Simulation summary

According to r²SCAN+U, Ba$_3$SrCo$_4$O$_{12}$ (Pm) has an average electron effective mass of 38.00 m₀.

At the r²SCAN+rVV10 level, Ca$_6$PtBi$_2$ (P$\bar{6}$2m) shows a mean atoms-in-molecules (AIM) basin volume for Ca of 16.7 Å3, a mean atoms-in-molecules (AIM) basin volume for Pt of 58.2 Å3 and a mean atoms-in-molecules (AIM) basin volume for Bi of 56.5 Å3.